Calculated properties

- C₁₄H₂₀N₂O₃ (space group C2): r²SCAN+rVV10 energy separation between the two highest valence bands 0.02 eV
- CuInW₂O₈ (space group C2/c): r²SCAN energy separation between the two highest valence bands 0.04 eV
- Rb₂TlSbO₄ (space group I4̄): r²SCAN energy separation between the two highest valence bands 1.14 eV
- KHgInF₆ (space group P3̄1c): r²SCAN energy separation between the two highest valence bands 0.00 eV
- Ho2CrO6 (space group C2/c): r²SCAN energy separation between the two highest valence bands 0.00 eV
- C₁₁H₁₅BF₂ (space group P1̄): r²SCAN+rVV10 energy separation between the two highest valence bands 0.29 eV
- Bi3GaSb2O11 (space group Pc): r²SCAN energy separation between the two highest valence bands 0.00 eV
- TlAgSrF₆ (space group P4₂nm): r²SCAN energy separation between the two highest valence bands 0.00 eV